Computed values

Compound & System & Theory & Remark & Transition level above valence band of monolayer WS2 (+1/-1) [eV] & Transition level above valence band of monolayer WS2 (0/-1) [eV] \\
\hline
near-interface O dangling bond back-bonded to two Hf for amorphous HfO$_{2}$ on monolayer WS$_{2}$ & 1.2 Å from interface 1 on the amorphous HfO$_{2}$ side & HISS & one site in one model; one charge is only metastable; the glass itself may hold the carrier; the same calculation in HSE06 missed its lab check & -0.07 & -0.27 \\